Computed values

HSE run on hexagonal titanium in No. 191, +2.4% uniaxial strain along [1-100], other dimensions held finished: mean carrier speed at the Fermi energy = 2.101 10⁵ m/s, E(ε) − E(0) = 6.424 meV/atom, σ_uniaxial (tensile > 0) = 5.232 GPa